First-principles data

- free-standing Hf0.5Zr0.5O2 slab (parent phase: polar orthorhombic Pca21, orientation: (001), cation layers: 6), polar c axis, alternating Hf and Zr planes, 3 H2O adsorbed on each surface per 26 Å² cell, surfaces labeled by the as-cut polarization: PBEsol on r2SCAN+rVV10 geometries (remark: not checked against measurements; the film left that phase as it relaxed, and what it became depends on the search) surface excess energy per unit area relative to the parent crystal and gaseous H2O at 0 K, averaged over both sides -0.613 J/m², energy above the monoclinic bulk (space group P21/c), with H2O referenced to the free molecule at 0 K -112.9 meV per cation
- S on O's site near the interface of amorphous HfO2 on monolayer WS2, 3.0 Å into the amorphous HfO2 from interface 1, at a site bonded to 3 Hf: HISS (remark: one site in one model; one charge is only metastable; includes a wider rearrangement of the stack; the same calculation in HSE06 missed its lab check) Fermi level at the +1/0 charge-state crossover, relative to the monolayer WS2 VBM -0.31 eV
- cleavage of the Ge–Si bond by aqueous HF2⁻ in the Ge(OH)F2-SiH3 cluster model of SiGe, 1 M etchant, 3 more waters treated explicitly, associative channel, distinct from the lowest-lying path found: ωB97M-V/SMD//B3LYP-D4 (remark: this method missed its lab check; rough, as a constrained structure stands in for a saddle; ωB97M-V's barriers for Ge and SiGe are far above those from measured etch rates) largest free energy barrier at 25 °C measured from the reactants or any preceding minimum 158.4 kJ/mol
- fourth transition state in the aqueous cleavage of the Si-Si bond of SiH3-SiH3 (a cluster model of silicon) by F⁻, 6 further explicit waters, etchant at 1 mol/L, associative path; at this point: H transfer: ωB97M-V/SMD//B3LYP-D4 intrinsic atomic orbital partial charge on the central silicon atom 1.05 e, IAO partial charge of the leaving silicon atom -0.07 e
- alpha-Al2O3 (space group R-3c), Sc on Al's site, charge +1, spin 1/2, about C1 symmetry, nucleus: O with 4 Al at 1.89 to 2.07 Å, 2.39 Å from the atom with the most spin: DD-PBE0 on HSE06 geometries isotropic hyperfine interaction with the oxygen-17 nucleus -36.1 MHz, anisotropic part b of the ¹⁷O hyperfine interaction (A∥ = a_iso + 2b) -42.0 MHz, ¹⁷O quadrupolar coupling constant C_Q -2.58 MHz, net spin within the atom's Voronoi cell 0.245 electrons
- wurtzite GaN (space group #186), boron-vacancy pair (B_{Ga}–V_{Ga}), charge 0, C1 symmetry, local vibrational mode: the 2nd highest of 6: DFT (r2SCAN) (remark: the ground state's spin is unsure; may lie within the host's longitudinal optical band) harmonic frequency 761 cm-1, harmonic local-mode frequency with boron-10 substituted for the defect's boron-11 atom 776 cm-1
- bixbyite In2O3 (space group #206), substitutional arsenic on the oxygen site (As_{O}), spin magnetic moments of 0 and 1 μB in charge states +5 and +4, respectively, metastable in charge state +5: DD-r2SCAN (remark: it has rearranged away from the named sites; one charge is never the lowest (negative U); an unsure charge correction; one vibration describes it poorly; the host also self-traps holes; from an extrapolated curve; such barriers missed their lab check, and real ones can be far lower) Marcus barrier for hole capture in charge state +4 0.00 eV
- molybdenum at the coincidence-lattice interface between Ir(111) and the N-terminated (000-1) face of wurtzite-structure AlN, substitutional at the most loosely packed Ir site, 0.77 nm² per solute, 4:3 supercell matching, rotation 30°, in-plane strain in AlN of 1% and 1%: DFT (r2SCAN) (remark: not checked against measurements; an idealized interface, with no sites tried inside the AlN) E_seg relative to a substitutional site in bulk Ir (negative if bound) 0.29 eV
- wurtzite AlN (space group P63mc), Hf on Al's site next to Ti on Al's site, charge 0, spin 1, about C1 symmetry, nucleus: Ti with 4 N at 1.99 to 2.11 Å, part of the defect and with the most spin: DD-PBE0 on HSE06 geometries (remark: transition-metal guests' couplings missed their lab check; much of the isotropic part may be the PAW potential's error; the orbital term is left out, and may be large) isotropic HFCC of titanium-47 13.2 MHz
- the aqueous cleavage of the Si-Si bond of SiF3-SiH2PH2 (a cluster model of phosphorus-doped silicon) by F⁻, 3 further explicit waters, etchant at 1 mol/L, associative path: r2SCAN-D4/SMD//B3LYP-D4 (remark: this method missed its lab check; no saddle was found, so a constrained structure stands in for it) ΔG‡(TS1) vs. separated reactants (Si–F formation, 25 °C) 25.3 kJ/mol
- free-standing (001) slab of monoclinic (P21/c) Hf0.5Zr0.5O2 with 6 cation layers, planes alternating Hf and Zr, 2×1 in-plane supercell, unpassivated, 1 Ba substituting Hf plus 1 O vacancy per 53 Å² surface cell, dopants in the second cation layer from the lower-vacuum-level face of the undoped film: r2SCAN on r2SCAN+rVV10 geometries (remark: the same calculation in r2SCAN+rVV10 missed its lab check) Ba segregation energy relative to the film center, negative if favourable -1.037 eV per Ba
- hydroxylated wurtzite ZnO(0001) with 5.6 bridging OH/nm², reaction O-H* + Ta(NMe2)5 → O-Ta(NMe2)4* + HNMe2 (first ligand exchange), 1.08 nm² surface cell: RPBE//r2SCAN+rVV10 (remark: r2SCAN+rVV10 missed its lab check on barriers; the path ends above the lowest product, and the step's own rise may be far lower; the polar slab has an unscreened field) overall activation energy, largest rise from any state to a later one, with desorption included 1.37 eV
- Ca_i in amorphous ZrO2, q = +2, mean over supercells: r2SCAN+rVV10 on r2SCAN geometries (remark: not checked against measurements; a learned potential made the glass; a lower path may be missing) migration barrier over 10 Å from the lowest-energy site 4.17 eV
- α-quartz GeO2 (space group P3121), Ti on Ge's site, net spin 1 μB at charge +1 and 0 μB at charge 0: DD-r2SCAN (remark: the same atoms are lower as another defect; the carrier changes its orbital on the way; from an extrapolated curve; such barriers missed their lab check, and real ones can be far lower) classical hole-capture energy barrier from the crossing of the configuration-coordinate curves, initial charge 0 0.00 eV
- N_O point defect close to the interface of amorphous HfO2 on amorphous InGa3Zn2O8, 5.5 Å from interface 1 in a-HfO2, coordinated by 4 Hf: hybrid DFT (HSE06) (remark: one site in one model) net magnetic moment (spin only) in charge state 0 1 μ_B, d(N–Hf), shortest bond of the N atom, q = 0 2.115 Å, intrinsic atomic orbital (IAO) partial charge of N in charge state 0 -0.69 e, Hirshfeld spin moment of the N atom carrying the most spin, charge state 0 0.76 μ_B
- germanium vacancy near the interface of HfO2/SiO2 on Si0.75Ge0.25(001) coherently strained to Si, 4.5 Å deep in Si0.75Ge0.25, measured from interface 4 (lower (001) face of Si0.75Ge0.25 against SiO2), 1 Ge + 3 Si neighbours: hybrid DFT (HSE06) (remark: one site in one model) net magnetic moment (spin only) in charge state +1 1 μ_B, minimum Si-Ge distance across the vacancy (q = +1) 2.87 Å, Hirshfeld spin moment of the Si atom carrying the most spin, charge state +1 0.47 μ_B
- polar orthorhombic (Pca21) ZrO2 with Eu on 12.5% of the cation sites and compensating vacancies on 3.12% of the O sites, zero stress, single Zr28Eu4O62 SQS, single domain, axis 1 ∥ long axis, axis 3 ∥ P (fluorite reference): DFT (PBEsol) (remark: not checked against measurements; a more distorted form of the stress-free polar phase is lower; functionals disagree widely) piezoelectric strain coefficient d33 -2.5 pm/V, effective d33,f of a film clamped by its substrate, along c -2.84 pm/V
- heavily scandium-doped InP (F-43m, 1.2×10²¹ dopant atoms/cm³ on 6.25% of the indium sites), periodic doping, neutral charge state, lattice vectors held at pristine r2SCAN+rVV10 values, SOC off: TASK on r2SCAN geometries (remark: the same calculation in HSE06 missed its lab check) theoretical doping-induced band gap change between the host-like band edges 0.290 eV
- amorphous indium gallium oxide with an atomic In:Ga ratio of 1:1, In atom (bonded to 4 O; 3.42 Å from the defect) at an O vacancy holding one H (charge +1; as H on metal; the missing O was bonded to 1 In and 2 Ga; nearest metals Ga at 1.9 Å, In at 2.3 Å, Ga at 2.8 Å, In at 3.5 Å and In at 3.6 Å): LAK on r2SCAN geometries (remark: such values missed their lab check, which had only other elements; a learned potential made the glass) ¹¹⁵In NMR quadrupolar coupling parameter C_Q 343 MHz
- NH2* on PhEt-covered Ru(10-15) (1.8 PhEt nm⁻²), 1.69 nm² cell, PhEt: ethylbenzene: optB88-vdW//rev-vdW-DF2 (remark: the same calculation in rev-vdW-DF2 missed its lab check on clean surfaces) formation energy referenced to gas-phase NH3 and H2 -1.10 eV
- gas-phase dissociation Co(vtms)(CO)2(NO) → Co(CO)2(NO) + SiMe3(vinyl), vtms: vinyltrimethylsilane: ωB97M-V//ωB97X-D3(BJ) (remark: not checked against measurements; spin-contaminated) bond cleavage energy at 0 K 1.05 eV
- Cu monomer on Ta(110) with a quarter of the first-layer atoms replaced by Bi: RPBE (remark: the same calculation in r2SCAN+rVV10 missed its lab check on metal adatoms; the adatom is metastable, as it's lower once it enters or rearranges the surface; probably depends on the cell's size; the added element's arrangement is assumed) E_b of the adatom relative to the free atom (negative = bound) -2.985 eV
- zinc-blende SeZn, chlorine-hydrogen pair (Cl_{Se}–H_{i}), ground-state configuration in each charge state: DFT (r2SCAN) (remark: not checked against measurements) lowest principal value of the force dipole tensor at defect charge q = 0 (positive when it dilates the crystal) -2.4 eV, intermediate eigenvalue of the elastic dipole tensor in charge state 0 (positive for lattice expansion) 3.4 eV, maximum eigenvalue of the elastic dipole tensor P_ij for q = 0 (positive = expansive) 4.7 eV
- lone B ad-atom on Au(100): r2SCAN+rVV10 nearest-neighbor Au distance at the lowest-energy site 2.13 Å, height h at the preferred adsorption site, above the top atom of the clean surface 0.24 Å, net atomic charge from Bader analysis at the most stable site 0.45 e, magnitude of the adatom's Hirshfeld magnetic moment (spin only) at the lowest-energy site 0.00 μ_B
- CH3OH* + I* → CH3O* + HI* on Mo(321) predosed to 5.4 I per nm², surface cell area 1.11 nm²: harmonic transition-state theory on rev-vdW-DF2 (remark: this method missed its lab check on clean surfaces' barriers) log10 of the forward rate coefficient in s⁻¹ per surface site at 200 °C, for unit coverages of the reactants 8.3, log10 of the forward rate coefficient in s⁻¹ per surface site at 300 °C, for unit coverages of the reactants 9.1, log10 of the forward rate coefficient in s⁻¹ per surface site at 400 °C, for unit coverages of the reactants 9.7, log₁₀(k_−1/s⁻¹), reverse step, per site with θ = 1 for each reacting adsorbate, T = 300 °C 9.4
- Cl diffusion along the coincidence interface of Ir(111) with bcc Ta(110), near-coincidence match 6:5, rotated through 19.5°, Ta layer strained in plane by 0.8% and -1.3%: RPBE (remark: the same calculation in r2SCAN missed its lab check; an idealized interface; metastable, as the host can rebuild around the defect) ΔE(Cl_Ir–V_Ir) vs. the lowest-energy Cl configuration there 0.00 eV
- α-cristobalite SiO2(101) surface with 4.9 single silanol groups per nm², band of the symmetric N-C stretch of CH3 bonded to N (3 modes per cell) at the reacting site after the step O-H* + HfCp(NMe2)3 → O-Hf(NMe2)3* + CpH, cell area 1.6 nm²: rev-vdW-DF2 (remark: the product may have lower forms) d_avg of the bonds involved in the stretching mode 1.462 Å
- bulk InF3 (space group R-3c), etch reaction InF3(s) + 3 Hdmae(g) → In(dmae)3(g) + 3 HF(g) (dmae = 2-dimethylaminoethoxide): RPBE//r2SCAN+rVV10 (remark: only r2SCAN+rVV10 has a lab check's verdict) overall reaction energy, normalized per atom removed 2.55 eV
- 2H-MoS2 (P63/mmc) with O on 2.08% of the S sites (7.7×10²⁰ cm⁻³), bulk layered crystal, periodic array of neutral dopants, at the undoped r2SCAN+rVV10 lattice, no spin-orbit coupling: TASK on r2SCAN+rVV10 geometries (remark: not checked against measurements) rms electron–impurity matrix element times supercell volume at momentum transfer 1.32 Å⁻¹, 0.00 eV from the band edge 39 eV Å³
- Zn-Sn co-doped h-BN-like GaN (4.17% Zn, 4.17% Sn of cation sites), constrained to be planar, relaxed lattice parameters and positions (zero stress), one Ga44Zn2Sn2N48 SQS, no configurational averaging: HSE06 on r2SCAN+rVV10 geometries (remark: not checked against measurements) valence band edge relative to the wurtzite VBM, with levels aligned at the anions 0.37 eV, conduction-band offset relative to the wurtzite phase, aligned at the anions 0.01 eV
- amorphous gallium zinc oxide with an atomic Ga:Zn ratio of 2:1, O atom (bonded to 3 Ga; 1.65 Å from the defect) at interstitial H (charge -1; as a hydroxyl; nearest metals Ga at 2.2 Å, Ga at 2.2 Å, Zn at 2.4 Å, Ga at 2.9 Å and Ga at 3.1 Å): LAK on r2SCAN geometries (remark: such values missed their lab check; a learned potential made the glass; metals trap two of the electrons) electric quadrupole coupling constant C_Q of the O-17 nucleus 4.10 MHz
- β-Si3N4 (0001) slab, Si-H coverage 6.0 nm⁻² and NH coverage 6.0 nm⁻², etch step (*N)2(*NH)SiH + HF(g) + NH3(g) → (*N)2SiHF···*NH2 + NH3(g) (HF adding across the Si-N back bond (to *NH), with NH3 as the proton's relay), 1.50 nm² surface cell: RPBE//r2SCAN+rVV10 (remark: not checked against measurements) E_coads (both molecules before reaction, negative when bound) -0.56 eV, ΔE_rxn with reactants and products at infinite separation 0.42 eV, final-state energy relative to the separated reactants (products still adsorbed) 0.71 eV, desorption energy E_des of the volatile product -0.29 eV